{"compound": "Co₃Al₃Si", "space_group": "R3̄m", "system": "neutral silicon-on-cobalt antisite, 28-atom cell, chemical potentials of the pure elements", "method": "r²SCAN", "formation energy [eV]": 2.43}
{"compound": "Zr₄RhGa", "space_group": "I422", "system": "neutral interstitial oxygen, 24-atom cell, chemical potentials of the pure elements", "method": "TM", "remark": "doubtful: it includes the strain energy of another functional's geometry", "formation energy [eV]": -4.50}
{"compound": "alpha-uranium(VI) oxide", "space_group": "P3̄m1", "system": "neutral interstitial helium, O-rich limit, 36-atom supercell", "method": "PBEsol", "formation energy [eV]": 0.84}
{"compound": "ThFe₄P₁₂", "space_group": "Im3̄", "system": "neutral iron-on-phosphorus antisite, 34-atom cell, chemical potentials of the pure elements", "method": "TM", "remark": "doubtful: it includes the strain energy of another functional's geometry", "formation energy [eV]": 3.05}
{"compound": "Hf₂TiTaN", "space_group": "P4/mmm", "system": "neutral vacant tantalum site, 40-atom cell, chemical potentials of the pure elements", "method": "r²SCAN+SOC", "formation energy [eV]": 1.88}
{"compound": "Li₃LaAt₆", "space_group": "C2", "system": "neutral vacant lithium site (site 3 of 3), 30-atom cell, chemical potentials of the pure elements", "method": "PBEsol", "formation energy [eV]": 2.73}
{"compound": "NaBaGaF₆", "space_group": "P312", "system": "neutral vacant fluorine site, 27-atom cell, chemical potentials of the pure elements", "method": "HSE06", "formation energy [eV]": 5.96}
{"compound": "RhTaO4", "space_group": "P2/c", "system": "neutral O vacancy (next to 1 Rh and 2 Ta), 48-atom cell, from the pure elements", "method": "HSE06", "remark": "doubtful: it includes the strain energy of another functional's geometry", "formation energy [eV]": 4.81}
{"compound": "Zr₆CN", "space_group": "P3̄1c", "system": "neutral vacant nitrogen site, 32-atom cell, chemical potentials of the pure elements", "method": "r²SCAN-L", "remark": "doubtful: it includes the strain energy of another functional's geometry", "formation energy [eV]": 4.07}
{"compound": "ordered Na₂AgP₀.₅Sb₀.₅", "space_group": "Amm2", "system": "neutral vacant antimony site, 32-atom cell, chemical potentials of the pure elements", "method": "MACE-MPA-0 (machine-learned potential)", "formation energy [eV]": 1.89}
{"compound": "TaRu3", "space_group": "P63/mmc", "system": "neutral Ru vacancy, 24-atom cell, Ru-rich", "method": "PET-OMat-S (machine-learned potential)", "formation energy [eV]": 1.94}
{"compound": "PdZnF₄", "space_group": "I4̄", "system": "neutral fluorine self-interstitial, 24-atom cell, chemical potentials of the pure elements", "method": "PBEsol", "formation energy [eV]": -1.24}
{"compound": "Y₄RuIr₂", "space_group": "R3̄m", "system": "neutral vacant yttrium site (7-fold site), 28-atom cell, chemical potentials of the pure elements", "method": "r²SCAN", "formation energy [eV]": 4.22}
{"compound": "TiIrCoAl", "space_group": "P4mm", "system": "neutral vacant cobalt site, 32-atom cell, chemical potentials of the pure elements", "method": "PBEsol", "formation energy [eV]": 1.29}
{"compound": "Sc3Se", "space_group": "Pnma", "system": "neutral Sc interstitial, 32-atom cell, Se-rich", "method": "HSE06", "remark": "doubtful: it includes the strain energy of another functional's geometry", "formation energy [eV]": 4.06}
{"compound": "In₅GaP₄As₂", "space_group": "P4̄m2", "system": "neutral vacant arsenic site, 24-atom cell, chemical potentials of the pure elements", "method": "optB88-vdW", "remark": "doubtful: it includes the strain energy of another functional's geometry", "formation energy [eV]": 1.76}
{"compound": "Hf₄RhCu", "space_group": "P4/mmm", "system": "neutral vacant copper site, 24-atom cell, chemical potentials of the pure elements", "method": "r²SCAN", "formation energy [eV]": 1.43}
{"compound": "Ba₂Sr₇", "space_group": "P3̄1m", "system": "neutral barium-on-strontium antisite (next to 6 Ba and 6 Sr), Ba-rich limit, 27-atom supercell", "method": "SevenNet-l3i5+D3(BJ) (machine-learned potential)", "formation energy [eV]": -0.01}
{"compound": "Ba₆HfO₈", "space_group": "Fm3̄m", "system": "neutral vacant oxygen site (5-fold site), 30-atom cell, chemical potentials of the pure elements", "method": "PBEsol", "formation energy [eV]": 5.83}
{"compound": "Cu3NbSe3Te", "space_group": "R3m", "system": "neutral Se vacancy, 32-atom cell, from the pure elements", "method": "MACE-MPA-0 (machine-learned potential)", "formation energy [eV]": 3.26}
{"compound": "Pd₃In", "space_group": "P6₃/mmc", "system": "neutral indium-on-palladium antisite, Pd-rich limit, 24-atom supercell", "method": "PBEsol", "remark": "doubtful", "formation energy [eV]": 0.83}
{"compound": "Ti10Ga3As3", "space_group": "P-62m", "system": "neutral Ti interstitial, 48-atom cell, from the pure elements", "method": "r²SCAN-L", "remark": "doubtful: it includes the strain energy of another functional's geometry", "formation energy [eV]": 2.70}
{"compound": "Sr₂Pt₄Si₃", "space_group": "C2", "system": "neutral platinum-on-silicon antisite (4-fold site), 36-atom cell, chemical potentials of the pure elements", "method": "SCAN+rVV10", "remark": "doubtful: it includes the strain energy of another functional's geometry", "formation energy [eV]": 0.86}
{"compound": "In₂AlAsSb₂", "space_group": "I4̄m2", "system": "neutral aluminum self-interstitial, 30-atom cell, chemical potentials of the pure elements", "method": "PET-MAD-S 1.6 (machine-learned potential)", "formation energy [eV]": 1.79}
{"compound": "CuP₂O₄H₄", "space_group": "P2₁/c", "system": "neutral vacant oxygen site (site 2 of 2), 44-atom cell, chemical potentials of the pure elements", "method": "LDA", "remark": "doubtful: it includes the strain energy of another functional's geometry", "formation energy [eV]": 3.44}
{"compound": "NiSO4", "space_group": "Cmcm", "system": "neutral Ni-on-S antisite, 36-atom cell, from the pure elements", "method": "r²SCAN+rVV10", "remark": "not the ground state; doubtful: it includes the strain energy of another functional's geometry", "formation energy [eV]": 6.28}
{"compound": "Ba₂SrZn", "space_group": "P4/mmm", "system": "neutral zinc self-interstitial, 32-atom cell, chemical potentials of the pure elements", "method": "PET-OMat-S (machine-learned potential)", "formation energy [eV]": -0.05}
{"compound": "Zr₂Co₃Si₅", "space_group": "C2/c", "system": "neutral cobalt-on-silicon antisite (site 2 of 3), 40-atom cell, chemical potentials of the pure elements", "method": "r²SCAN", "formation energy [eV]": 0.87}
{"compound": "HfSn₃S₆Se₂", "space_group": "C2/m", "system": "neutral vacant sulfur site (next to 3 Sn), 24-atom cell, chemical potentials of the pure elements", "method": "r²SCAN+SOC", "remark": "doubtful: it includes the strain energy of another functional's geometry", "formation energy [eV]": 1.70}
{"compound": "HfSnS3Te", "space_group": "Cm", "system": "neutral Hf vacancy (4-fold site), 24-atom cell, from the pure elements", "method": "rVV10", "formation energy [eV]": 4.95}
{"compound": "RhNi₅In₃Sn₃", "space_group": "Pmm2", "system": "neutral vacant tin site (next to 3 In, 4 Ni and 2 Rh), 24-atom cell, chemical potentials of the pure elements", "method": "r²SCAN", "formation energy [eV]": 1.91}
{"compound": "Th2Zn17-type Y₂Fe₁₇", "system": "neutral vacant yttrium site, Y-rich limit, 38-atom supercell", "method": "N12", "remark": "doubtful: it includes the strain energy of another functional's geometry", "formation energy [eV]": 5.94}